According to r2SCAN+rVV10 + harmonic transition-state theory, an O vacancy in the near-interface region of amorphous HfO2 on a single MoS2 layer (2.1 Å into the amorphous HfO2 from interface 1, total charge +2, reaction: H in the O vacancy + H on a nearby anion → the vacancy + H2) (remark: one path at one site in one model; only H's modes are counted; no tunnelling; not checked against measurements) has a forward kinetic isotope effect, k_H/k_D, at 125 °C of 3.1, a forward kinetic isotope effect, k_H/k_D, at 400 °C of 2.1, a kinetic isotope effect on the reverse rate constant, k_H/k_D, at 125 °C of 2.9 and a kinetic isotope effect on the reverse rate constant, k_H/k_D, at 400 °C of 2.2. According to DFT (r2SCAN), a Ga atom (bonded to 5 O; 3.63 Å from the defect) at an O vacancy (charge 0; the missing O was bonded to 1 In and 2 Zn; nearest metals Zn at 1.6 Å, In at 1.6 Å, Zn at 1.9 Å, Ga at 3.4 Å and Ga at 3.6 Å) in amorphous multicomponent oxide with In, Ga and Zn cations in a mole ratio of 1:2:1 (remark: such values missed their lab check; a learned potential made the glass) has a gallium-71 quadrupolar coupling C_Q of 14.4 MHz and an asymmetry η_Q of the quadrupole coupling tensor of 0.51. At the B2GP-PLYP-D3(BJ)//ωB97X-D3(BJ) level, gaseous Pt(CO)2(NMe3) (name: dicarbonyl(trimethylamine)platinum) (remark: not checked against measurements) shows a vertical IP of 8.18 eV, an IE_ad of 7.30 eV, an adiabatic electron affinity for forming the anion as weakly bound fragments of 0.38 eV and a vertical electron detachment energy of the weakly bound anionic fragment complex of 1.07 eV. According to LAK on r2SCAN geometries, a Ga atom (bonded to 4 O; 3.35 Å from the defect) at an O vacancy (charge +2; the missing O was bonded to 3 Ga; nearest metals Ga at 1.9 Å, Ga at 2.2 Å, Ga at 2.8 Å, Ga at 3.0 Å and Ga at 3.3 Å) in amorphous In-Ga oxide (In:Ga = 1:5) (remark: such values missed their lab check; a learned potential made the glass; includes a lasting rearrangement of the glass) has a gallium-71 quadrupolar coupling C_Q of -25.2 MHz. According to r2SCAN+rVV10, monoclinic (P21/c) HfO2 with Al on 12.5% of the cation sites and W on 6.25% of the cation sites (stress-free, one quasi-random Hf26Al4W2O64 cell) has a density ρ of 9.495 g/cm3 and an effective polar phonon frequency of 328 cm⁻¹. According to ωB97M-V/SMD//B3LYP-D4, the Ti–O bond-breaking reaction between HF2⁻ and Ti(OSiH3)2(OH)-OSiH3 (titanium silicate in the cluster approximation) under aqueous conditions (pathway with the entering group first bound to the metal, at 1 M etchant with 3 more explicit waters) (remark: this method missed its lab check; includes the metal's uptake of water; the metal may hold too few waters; forms with a further bridge, which can be much lower, were left out) has a Gibbs free energy of association of the separated reactants into the reactant complex at 25 °C of 13.3 kJ/mol, a ΔG_TS1 referenced to the separate reactants (Ti–F bond making and H transfer, T = 25 °C) of 20.4 kJ/mol, a ΔG(INT1) at 25 °C relative to separated reactants (scissile bond intact, incoming non-water ligand coordinated to the metal) of -24.6 kJ/mol, a Gibbs free energy change ΔG on going from the separated reactants to the second TS (Ti–F bond formation) at 25 °C of 7.5 kJ/mol, a free energy of intermediate 2, with the bond unbroken and a new non-aqua ligand on the metal centre, relative to the isolated reactants at 25 °C of -49.1 kJ/mol and a G(TS3, H transfer) − G(isolated reactants) at 25 °C of -7.5 kJ/mol. At the DFT (r2SCAN) level, vacancy-assisted Ir migration in orthorhombic TiSi (Pnma) (substituting for Ti, with an Ti vacancy partner, cell setting b < c < a, rich conditions bounded by the elemental phases or by spontaneous vacancy formation, other compounds neglected) (remark: this method missed its lab check; diffusion in real samples may be far faster) shows an activation energy of diffusion with equilibrium vacancies, Ti-rich of 6.15 eV and an activation energy of diffusion with equilibrium vacancies, Si-rich of 4.54 eV. According to HISS, a defect pair of Al replacing Hf and Al replacing Hf in monoclinic HfO2 (P2_1/c) (M_tot = 1 μ_B at q = -1, M_tot = 0 μ_B at q = -2, metastable state at q = -2) (remark: one charge is never the lowest (negative U); one vibration describes it poorly; the carrier changes its orbital on the way; the host also self-traps holes; from an extrapolated curve; such barriers missed their lab check, and real ones can be far lower) has a ΔE_b for hole capture, q = -2 (classical, from potential energy curves along the configuration coordinate) of 0.00 eV.